Within GGA-PBEsol, Y3PtZn2 (space group P-3m1) (on the lattice of Sc3PtZn2) is found to have a density of states N(E) averaged over approximately EF ± 0.2 eV of 0.603 states/eV per atom, a Drude ħω_p (rms average over x, y and z) of 4.144 eV, an in-plane Drude plasma frequency of 4.314 eV, an unscreened plasma frequency along c of 3.779 eV, a mean ρ0 × λ over crystal directions of 12.92 10⁻¹⁶ Ω m² and a resistivity–mean free path product in the basal plane of 12.05 10⁻¹⁶ Ω m².